PET-MAD-S 1.6+D3(BJ) (machine-learned potential) run on Ag2CdPbS4 in I-42m finished: bulk modulus = 55 GPa
HSE12s run on ZrRhPt in P6₃/mmc finished: bulk modulus = 216 GPa
DFT (LDA) run on Al₂S₂Te in I4₁md finished: bulk modulus = 31 GPa
PET-OMat-S+D3(BJ) (machine-learned potential) run on Ca₄Au₄AsP₃ in Imm2 finished: bulk modulus = 77 GPa
DFT-PBEsol run on RhAl₇ in P4/mmm finished: bulk modulus = 109 GPa
DFT-HSE06 run on ScNbMoGa in P4mm finished: bulk modulus = 133 GPa
DFT-PBEsol run on pentalithium gallate in P2/m finished: bulk modulus = 108 GPa
BEEF-vdW run on SrMgPtGe₂ in I4̄m2 finished: bulk modulus = 64 GPa
PET-MAD-S 1.6 (machine-learned potential) run on In₄AlN₅ in Imm2 finished: bulk modulus = 149 GPa
DFT-PBEsol run on Ge3Si11 in R3m finished: bulk modulus = 88 GPa
EAM (force field) run on TaW₂Ti in Imm2 finished: bulk modulus = 207 GPa
DFT-PBEsol run on Zr₂GaC in P6₃/mmc finished: bulk modulus = 138 GPa
PET-MAD-S 1.6 (machine-learned potential) run on Hf2ZrN2 in R3m finished: bulk modulus = 177 GPa
DFT-PBEsol run on Na2TlInF6 in R3 finished: bulk modulus = 33 GPa
PET-OMAD-S (machine-learned potential) run on Ti₆InPb in Pm3̄ finished: bulk modulus = 107 GPa
DFT-HSE06 run on TiNbZn₂ in P4/mmm finished: bulk modulus = 134 GPa
PET-OMat-S (machine-learned potential) run on TiCu₅Sb in P4/mmm finished: bulk modulus = 103 GPa
GFN1-xTB (tight binding) run on BeCu2Br4 in I-42m finished: bulk modulus = 26 GPa
EAM (force field) run on Ta10AgAu in C2/m finished: bulk modulus = 173 GPa
DFT-PBEsol run on Cd₃Hg₂SeTe₄ in R3m finished: bulk modulus = 43 GPa
MACE-MPA-0 (machine-learned potential) run on Nb2VMn in Fm-3m finished: bulk modulus = 193 GPa
MACE-MPA-0 (machine-learned potential) run on TaSiSb in P4/nmm finished: bulk modulus = 178 GPa
HSE06+D3(BJ) run on diindium pentatelluride in C2/m finished: bulk modulus = 27 GPa
PET-OMAD-S (machine-learned potential) run on Pt₂CuAl in Pmmm finished: bulk modulus = 202 GPa